Compound & Space group & Case & Theory & Result \\
\hline
ordered CoAlSi$_{0.5}$Ge$_{0.5}$ & P4mm & 1 + 1 superlattice & PBEsol+SOC & maximum magnitude of the site-projected orbital moment 0.012 μB \\
LaYCo$_{2}$Bi$_{4}$ & P4mm & 1 + 1 superlattice & DFT-PBEsol & density of electronic states g(E) within roughly 0.4 eV on either side of the Fermi level 0.650 states/eV per atom; spin polarisation near the Fermi level -10.84 %; largest atomic spin magnetic moment 0.926 μB \\